According to PBE+D3(BJ), Zr2Br3Cl5 (P1) has an energy of mixing from ZrCl4 and ZrBr4 in the P2/c structure of 2.795 meV/atom.